Computed values

r²SCAN gives Rb2CdSiO4 (P21) a crystallographic density D_x of 4.61 g/cc and an energy of cohesion of 4.52 eV per atom.
r²SCAN predicts that Pb2Sn (P-3m1) has a crystallographic density D_x of 9.81 g/cc, an energy relative to competing phases of 90 meV atom⁻¹, an energy of cohesion of 2.88 eV per atom and a DOS at E_F of 0.50 per eV per atom.